{"formula": "BeZnS₂", "sg": "Pmn2₁, no. 31", "case": "(110) facet, 9.7 Å thick", "xc": "TASK", "VBM depth below vacuum [eV]": 5.77}